Simulation summary

Compound	Space group	Theory	Result
K2LiIrH6	P-3m1	MACE-MPA-0 (machine-learned potential)	average volume per atom 14 Å³ per atom
Au₄MnZr	C2/m	hybrid DFT (HSE06)	bulk modulus B 134 GPa